Computed values

Within r2SCAN, Ba2PbTiO6 in Pm is found to have a density of 7.23 g/cm3, a decomposition energy (negative if stable) of 20 meV atom⁻¹ and an E_coh of 5.50 eV per atom.

KGeTaO5 in Pna21 was studied in r2SCAN, where its density equals 5.00 g/cm3, its decomposition energy (negative if stable) equals -7 meV atom⁻¹ and its E_coh equals 5.88 eV per atom.

Within r2SCAN, olivine-type CaYGaO4 is found to have a density of 4.43 g/cm3, a decomposition energy (negative if stable) of -16 meV atom⁻¹ and an E_coh of 6.02 eV per atom.

Sr6YPd17 in R3m was studied in r2SCAN, where its density equals 8.56 g/cm3, its decomposition energy (negative if stable) equals 32 meV atom⁻¹, its E_coh equals 4.15 eV per atom and its electronic DOS g(EF) equals 0.46 per eV per atom.

Within r2SCAN, Li14Zn12N13 in R3 is found to have a density of 4.76 g/cm3, a decomposition energy (negative if stable) of 10 meV atom⁻¹, an E_coh of 3.00 eV per atom and an electronic DOS g(EF) of 0.16 per eV per atom.

Zr2(CN2)N2 in P21/c was studied in r2SCAN, where its density equals 5.06 g/cm3, its decomposition energy (negative if stable) equals 91 meV atom⁻¹ and its E_coh equals 6.64 eV per atom.

Within r2SCAN+rVV10, BaPb6Bi in Fm-3m is found to have a density of 10.29 g/cm3, a decomposition energy (negative if stable) of 121 meV atom⁻¹, an E_coh of 3.07 eV per atom and an electronic DOS g(EF) of 0.57 per eV per atom.

Within r2SCAN, Na4Li3Ag2Mg3Te8 in P3m1 is found to have a density of 4.22 g/cm3, a decomposition energy (negative if stable) of 27 meV atom⁻¹, an E_coh of 2.84 eV per atom and an electronic DOS g(EF) of 0.30 per eV per atom.

Ni2PtGa3 in P-3m1 (no spin) was studied in r2SCAN, where its density equals 11.13 g/cm3, its E_coh equals 4.29 eV per atom and its electronic DOS g(EF) equals 0.389 per eV per atom.

Si7C7H9 in Cm was studied in r2SCAN, where its density equals 1.89 g/cm3, its decomposition energy (negative if stable) equals 50 meV atom⁻¹ and its E_coh equals 4.85 eV per atom.

Sc5Te6Se2 in C2/m was studied in r2SCAN+rVV10, where its density equals 5.13 g/cm3, its decomposition energy (negative if stable) equals 76 meV atom⁻¹, its E_coh equals 4.64 eV per atom and its electronic DOS g(EF) equals 0.28 per eV per atom.

V2SiO4 in Fd-3m was studied in r2SCAN, where its density equals 4.66 g/cm3, its decomposition energy (negative if stable) equals -16 meV atom⁻¹ and its E_coh equals 6.25 eV per atom.

carborundum (SiC) in Pbam was studied in r2SCAN+rVV10, where its density equals 3.20 g/cm3, its decomposition energy (negative if stable) equals 33 meV atom⁻¹ and its E_coh equals 6.55 eV per atom. In the lab, SiC (phase not stated) shows a cohesive energy of 283 kcal/mol, or 6.14 eV per atom (heat of vaporization). In the lab, SiC (α (mainly 6H), P63mc) shows a density of 3216 kg/m³ (ceramic, hot-pressed, Al-based sintering aid).

Within r2SCAN+rVV10, Ag2HgGeTe2S2 in C2 is found to have a density of 6.34 g/cm3, a decomposition energy (negative if stable) of 47 meV atom⁻¹ and an E_coh of 2.96 eV per atom.

B3AsP2 in Cmc21 was studied in r2SCAN, where its density equals 3.81 g/cm3, its decomposition energy (negative if stable) equals 25 meV atom⁻¹ and its E_coh equals 5.03 eV per atom.

zinc-blende cobalt mononitride was studied in r2SCAN, where its density equals 6.30 g/cm3, its E_coh equals 4.65 eV per atom and its electronic DOS g(EF) equals 0.471 per eV per atom.